Calculations on the etch step (*Si)3SiH + HBr(g) → (*Si)2SiHBr + *SiH (HBr breaking the Si-Si back bond) on H-terminated Si(111) with one H per top-layer Si atom (surface area of 1.15 nm² per cell) with transition-state theory on rev-vdW-DF2//r2SCAN+rVV10 (remark: r2SCAN+rVV10 missed its lab check on barriers) yield a log10 of the rate of crossing the barrier in s⁻¹ (from the gas at 1 Torr, per free site, 25 °C) of -19.4, a log10 of the rate of crossing the barrier in s⁻¹ (from the gas at 1 Torr, per free site, 250 °C) of -9.7, a log10 of the rate of crossing the barrier in s⁻¹ (from the gas at 1 Torr, per free site, 600 °C) of -4.4 and a log10 of the rate constant of crossing the barrier in s⁻¹ (from the adsorbed state, 25 °C) of -12.1.
Calculations on the etch step (*O)SiF3 + Cl2(g) → *OCl + SiClF3(g) (Cl2 breaking the last Si-O back bond; once the site has reacted with 1 HF) on α-quartz SiO2(0001) with 9.7 geminal silanols per nm² (1.44 nm² cell) with transition-state theory on rev-vdW-DF2//r2SCAN+rVV10 (remark: r2SCAN+rVV10 missed its lab check on barriers; a lower path may exist) yield a log10 of the rate of crossing the barrier in s⁻¹ (from the gas at 1 Torr, per free site, 25 °C) of -42.4, a log10 of the rate of crossing the barrier in s⁻¹ (from the gas at 1 Torr, per free site, 250 °C) of -23.5, a log10 of the rate of crossing the barrier in s⁻¹ (from the gas at 1 Torr, per free site, 600 °C) of -13.3, a log10 of the rate constant of crossing the barrier in s⁻¹ (from the adsorbed state, 25 °C) of -35.4 and a log10 of the rate constant of crossing the barrier in s⁻¹ (from the adsorbed state, 250 °C) of -15.5.
Calculations on the reaction Si2H6(g) → Si2H5* + H* (dissociative adsorption) at the two atoms of one dimer (bare Ge and bare Ge) on bare (2×1) surface of three epitaxial Ge layers on Si(001) (A = 2.36 nm² per surface cell) with transition-state theory on r2SCAN+rVV10 (remark: this method missed its lab check on barriers) yield a log10 of the rate of crossing the barrier in s⁻¹ (from the gas at 1 Torr, per free site, 400 °C) of 1.4, a log10 of the rate of crossing the barrier in s⁻¹ (from the gas at 1 Torr, per free site, 600 °C) of 1.5, a log10 of the rate of crossing the barrier in s⁻¹ (from the gas at 1 Torr, per free site, 800 °C) of 1.6, a log10 of the rate of crossing the barrier in s⁻¹ (from the gas at 1 Torr, per free site, 1000 °C) of 1.7, a log10 of the rate constant of crossing the barrier in s⁻¹ (from the adsorbed state, 400 °C) of 8.2 and a log10 of the rate constant of crossing the barrier in s⁻¹ (from the adsorbed state, 600 °C) of 9.0.
Calculations on the reaction SiH4(g) → SiH3* + H* (dissociative adsorption; SiH3 goes to the N atom and H to the Ga atom) at two bonded surface atoms (bare Ga and bare N) on adsorbate-free GaN(11-20) (A = 1.14 nm² per surface cell) with transition-state theory on rev-vdW-DF2//r2SCAN+rVV10 (remark: r2SCAN+rVV10 missed its lab check on barriers) yield a log10 of the rate of crossing the barrier in s⁻¹ (from the gas at 1 Torr, per free site, 700 °C) of 2.2, a log10 of the rate of crossing the barrier in s⁻¹ (from the gas at 1 Torr, per free site, 900 °C) of 2.3, a log10 of the rate of crossing the barrier in s⁻¹ (from the gas at 1 Torr, per free site, 1100 °C) of 2.3, a log10 of the rate constant of crossing the barrier in s⁻¹ (from the adsorbed state, 700 °C) of 10.6, a log10 of the rate constant of crossing the barrier in s⁻¹ (from the adsorbed state, 900 °C) of 11.0 and a log10 of the rate constant of crossing the barrier in s⁻¹ (from the adsorbed state, 1100 °C) of 11.3.
With transition-state theory on ωB97M-V//r2SCAN+rVV10, we obtain for the reaction Ge-H* + BCl3 → Ge-BCl2* + HCl (ligand exchange on a hydrogen-ended surface) on Ge(100)-(2×1), with one H on each dimer atom (1.28 nm² cell) (remark: not checked against measurements) a log10 of the rate of crossing the barrier in s⁻¹ (from the gas at 1 Torr, per free site, 100 °C) of -15.7, a log10 of the rate of crossing the barrier in s⁻¹ (from the gas at 1 Torr, per free site, 200 °C) of -12.0, a log10 of the rate of crossing the barrier in s⁻¹ (from the gas at 1 Torr, per free site, 300 °C) of -9.5, a log10 of the rate of crossing the barrier in s⁻¹ (from the gas at 1 Torr, per free site, 400 °C) of -7.7, a log10 of the rate constant of crossing the barrier in s⁻¹ (from the adsorbed state, 100 °C) of -7.0 and a log10 of the rate constant of crossing the barrier in s⁻¹ (from the adsorbed state, 200 °C) of -2.7.
Calculations on the reaction H(g) + CH3* → CH2* + H2(g) (abstraction by a radical) at a surface Si atom at a step's edge on otherwise hydrogen-covered (000-1) face of 4H-SiC with bilayer steps (neighbouring Si site occupied by H, cell area 2.62 nm²) with transition-state theory on RPBE//r2SCAN+rVV10 (remark: r2SCAN+rVV10 missed its lab check on barriers; a barrierless path may exist) yield a log10 of the rate of crossing the barrier in s⁻¹ (from the gas at 1 Torr, per free site, 1100 °C) of 4.8, a log10 of the rate of crossing the barrier in s⁻¹ (from the gas at 1 Torr, per free site, 1350 °C) of 4.9 and a log10 of the rate of crossing the barrier in s⁻¹ (from the gas at 1 Torr, per free site, 1600 °C) of 5.0.
With transition-state theory on HSE06-D3(BJ)//r2SCAN+rVV10, we obtain for the reaction N-H* + AlMe3 → N-AlMe2* + CH4 (first ligand exchange) on β-Si3N4(0001) with 6.0 NH2 and 6.0 NH per nm² (1.50 nm² cell) (remark: r2SCAN+rVV10 missed its lab check on barriers) a log10 of the rate of crossing the barrier in s⁻¹ (from the gas at 1 Torr, per free site, 300 °C) of 2.2, a log10 of the rate of crossing the barrier in s⁻¹ (from the gas at 1 Torr, per free site, 400 °C) of 1.7, a log10 of the rate constant of crossing the barrier in s⁻¹ (from the adsorbed state, 100 °C) of -2.6, a log10 of the rate constant of crossing the barrier in s⁻¹ (from the adsorbed state, 200 °C) of 0.6, a log10 of the rate constant of crossing the barrier in s⁻¹ (from the adsorbed state, 300 °C) of 2.7 and a log10 of the rate constant of crossing the barrier in s⁻¹ (from the adsorbed state, 400 °C) of 4.2.